| Compound | Space group | Theory | Compression modulus [GPa] |
|---|---|---|---|
| La5RhTe4 | No. 12 | r²SCAN+rVV10 | 55 |
| LaSCl | No. 129 | DFT (r2SCAN) | 57 |